Simulation summary

r2SCAN meta-GGA predicts that Li4Zn(NH2)6 (space group No. 20) has a maximum phonon frequency of 3509 cm-1, an average phonon frequency ⟨ω⟩ of 1042 cm-1, a θ_D (from mean phonon frequency) of 2000 K, a max. phononic bandgap width of 1790 cm-1, a vibrational zero-point energy of 193.9 meV atom⁻¹ and a c_V(298 K) of 1.60 J/g·K.